Calculated properties

We ran LAK on r²SCAN geometries on an H on metal at an O vacancy holding one H (charge -1; with two electrons trapped on metals) in amorphous In-Ga-Zn oxide (In:Ga:Zn = 2:1:3) (remark: such values missed their lab check, which had only other elements; a learned potential made the glass; most sites may ionize in a larger cell; some sites aren't minima in HSE06; some sites include a lasting rearrangement of the glass; most sites are probably less stable than at charge +1) and found that its size of the quadrupole coupling C_Q of ²H, mean over the 5 sites where it's bonded to 2 Zn is 0.052 MHz.

We ran LAK on r²SCAN geometries on a hydroxyl's H at interstitial H (charge -1; with two electrons trapped on metals) in underdense amorphous InGaZnO₄ of density 5.24 g/cm³ (remark: such values missed their lab check, which had only other elements; a learned potential made the glass; some sites may ionize in a larger cell; some sites aren't minima in HSE06; most sites include a lasting rearrangement of the glass; most sites are probably less stable than at charge +1) and found that its arithmetic mean of the ²H C_Q magnitudes at 34 sites is 0.265 MHz, its magnitude of the ²H NQCC C_Q, lowest of 34 sites is 0.165 MHz, its highest absolute value of C_Q(²H) across 34 sites is 0.318 MHz and its 1σ dispersion in the magnitude of C_Q (e²qQ/h) for ²H over 34 sites is 0.042 MHz.

When an H on metal at interstitial H (charge -1) in amorphous In-Ga-Zn oxide (In:Ga:Zn = 2:1:1) is calculated with DFT-r2SCAN (remark: such values missed their lab check, which had only other elements; a learned potential made the glass; some sites aren't minima in HSE06; some sites include a lasting rearrangement of the glass; most sites probably have a lower form), the mean abs(C_Q) of ²H over 6 sites coordinated by 1 In and 1 Ga is 0.053 MHz.

We ran LAK on r²SCAN geometries on a hydroxyl's H at interstitial H (charge +1) in amorphous In-Ga-Zn oxide (In:Ga:Zn = 1:2:1) (remark: such values missed their lab check, which had only other elements; a learned potential made the glass; some sites include a lasting rearrangement of the glass) and found that its mean magnitude of the ²H quadrupolar coupling constant C_Q over the 3 sites whose O is bonded to 2 In and 1 Zn is 0.264 MHz, its mean magnitude of the ²H quadrupolar coupling constant C_Q over the 5 sites whose O is bonded to 1 In and 1 Ga is 0.201 MHz and its size of the quadrupole coupling C_Q of ²H (mean over the 3 sites where its O is bonded to 1 In, 1 Ga and 1 Zn) is 0.215 MHz.

We ran HSE06 on r²SCAN geometries on an H on metal at an O vacancy holding two H (charge 0) in amorphous multicomponent oxide with In, Ga and Zn cations in a mole ratio of 2:3:1 (remark: such values missed their lab check, which had only other elements; a learned potential made the glass; some sites include a lasting rearrangement of the glass) and found that its arithmetic mean of the ²H C_Q magnitudes at 16 sites is 0.075 MHz, its magnitude of the ²H NQCC C_Q, lowest of 16 sites is 0.038 MHz, its highest absolute value of C_Q(²H) across 16 sites is 0.109 MHz and its 1σ dispersion in the magnitude of C_Q (e²qQ/h) for ²H over 16 sites is 0.018 MHz.